DFT results

LiCu2Si (space group Fm-3m, no. 225) by r2SCAN, for the best-conducting or the mean polarisation => energy of the first plasmon for the polarisation of highest conductivity or averaged over polarisations 2.10 eV
Cs2LaReN4 (space group P21, no. 4) by r2SCAN => atomic volume 22.7 Å^3/atom
Zn4B6O13 (space group I-43m, no. 217) by r2SCAN => formation energy per atom -2.31 eV atom⁻¹
Sr9Y2O12 (space group P-3m1, no. 164) by r2SCAN+rVV10 => shear modulus G 60 GPa, E-modulus 151 GPa